PET-OMAD-S (machine-learned potential) run on InB2N2P in P3m1 finished: formation energy = -0.06 eV per atom
r2SCAN run on In7NP3As3 in R3m finished: calculated band gap = 0.00 eV
r2SCAN run on Cu4P3S4 in P-1, (001)-plane biaxial strain: -2.4% finished: calculated smallest direct gap = 1.480 eV
PBEsol run on NaErO2 in I41/amd finished: density = 7.023 g/cm³, mean distance to the nearest neighbour = 2.256 Å, lattice constant a = 4.559 Å, lattice constant c = 10.12 Å, mean distance from the Er site to its 6 nearest neighbours = 2.279 Å
HSE06 run on WSi in P2_13, ε_[111] = +4.5%, uniaxial finished: density of states within about 0.2 eV of the Fermi level = 0.399 states/eV per atom
PBEsol run on Ca2AuCu4As3 in P-4m2 finished: calculated band gap = 0.00 eV
LDA run on Hf4SnS7Se3 in P3m1 (remark: doubtful: it includes the strain energy of another functional's geometry) finished: formation energy = -1.36 eV per atom
r2SCAN run on YPd2Al3 in P6/mmm finished: lattice constant a = 5.361 Å, lattice constant c = 4.205 Å, density = 6.072 g/cm³, mean distance to the nearest neighbour = 2.691 Å
r2SCAN run on Ti3SiO in Pm-3m finished: volume = 13.4 Å³ per atom
PBEsol run on HgMgSeTe in R3m finished: calculated band gap = 0.00 eV
r2SCAN run on VRh8 in I4/mmm, at 6 GPa finished: lattice constant a = 7.994 Å, lattice constant c = 3.754 Å, density = 12.10 g/cm³, mean distance to the nearest neighbour = 2.616 Å, shortest distance from V to its first shell of neighbours = 2.623 Å, longest distance from V to its first shell of neighbours = 2.640 Å
r2SCAN run on NbMoAl6 in P4/mmm finished: bulk modulus = 143 GPa
PBEsol run on MnRuNi2Al4 in P4/mmm finished: magnetic moment = 0.27 μB per atom
SevenNet-0+D3(BJ) (machine-learned potential) run on Pb2AlNbO6 in Fm-3m, +2.4% strain along the [110] axis, no transverse cell relaxation finished: energy relative to the unstrained cell = 6.031 meV/atom, uniaxial stress, positive in tension = 6.406 GPa
PBEsol run on LaSiNbO6 in P-31c finished: elastic constant C33 = 194.6 GPa, elastic constant C44 = 58.26 GPa, Poisson's ratio (Hill average) = 0.331, longitudinal speed of sound in a polycrystal = 6.793 km/s, transverse speed of sound in a polycrystal = 3.412 km/s, elastic Debye temperature = 491.4 K
HSE06+D3(BJ) run on C6H8Al2O4 in P-1 finished: calculated smallest direct gap = 4.403 eV
r2SCAN run on CdZnO2 in P3m1, ε_[1-100] = -1%, uniaxial finished: volume = 14.0 Å³ per atom
PET-OMat-S (machine-learned potential) run on Mg2Cd2ZnS5 in Imm2 finished: lowest optical phonon at the zone centre (negative if imaginary) = 44.48 cm⁻¹
PBEsol run on alpha-Mg2V2O7 in P21/c, -1% uniaxial strain along [010] finished: lowest optical phonon at the zone centre (negative if imaginary) = 110.9 cm⁻¹
PBEsol run on NbVNi4 in Pmmn finished: density of states within about 0.4 eV of the Fermi level = 0.832 states/eV per atom
MACE-MPA-0 (machine-learned potential) run on SbN3 in R3 (remark: without LO-TO splitting) finished: highest zone-center phonon = 748 cm⁻¹
SevenNet-0 (machine-learned potential) run on Fe3Pt2PdNi2 in Pmmm (remark: doubtful: it relaxed to a cell whose proportions differ from the given one's by over 8%) finished: lowest optical phonon at the zone centre (negative if imaginary) = 42.88 cm⁻¹
r2SCAN+D3(BJ) run on NbMo2S3Se3 in Cm finished: mean distance from the Nb site to its 6 nearest neighbours = 2.476 Å
LDA run on Co3Pd2 in P-3m1 (remark: doubtful: it includes the strain energy of another functional's geometry) finished: formation energy = 0.28 eV per atom